DFT results

When NiRuPt2 [Pmmm] is calculated with r²SCAN, the magnetic moment is 0.00 μ_B/atom. We ran r2SCAN+rVV10 on Y<sub>7</sub>BiP<sub>5</sub> [Cmcm] and found that its magnetic moment is 0.00 μ_B/atom. When CaScMg<sub>6</sub> [P4/mmm] is calculated with r²SCAN, the magnetic moment is 0.00 μ_B/atom. When BaLa<sub>5</sub>Cr<sub>5</sub>TiO<sub>18</sub> [P3] is calculated with r2SCAN+U, the magnetic moment is 0.00 μ_B/atom.